We ran DFT-r2SCAN on C12H11BrN2O2 (P-1) and found that its r2SCAN band gap before spin-orbit correction is 2.70 eV.
When the Cr-Fe-Ir compound CrFe2Ir (I-4m2, tetragonal) is calculated with DFT-r2SCAN, the average volume per atom is 13.0 Å^3/atom.
We ran DFT-r2SCAN on BaPt2Si4 (I4/mmm) and found that its width of the energy range where the principal components of Re ε differ in sign is 0.00 eV and its absorptive part ε_2 of the interband dielectric function averaged from 800 to 2500 nm is 34.
When the barium zinc iridium oxide Ba3ZnIr2O9 (P63/mmc, hexagonal) is calculated with DFT-r2SCAN, the modulus of rigidity is 48.9 GPa, the Young's modulus of elasticity is 130 GPa, the transverse contraction ratio is 0.33, the crystallographic density D_x is 8.16 g/cm3, the bulk modulus B is 124 GPa and the A^U is 0.50.